Task: estimate the r2SCAN result for scandium on the hafnium site complexed with strontium on the hafnium site in HfO2 (Pca21) (remark: the host may rearrange around Sc_Hf–Sr_Hf(+2); the host may rearrange around Sr_Hf(+2)).
Answer: binding energy for (Sc_{Hf}-Sr_{Hf})^2+ from Sc_{Hf}^0 + Sr_{Hf}^2+ (positive = bound) 0.49 eV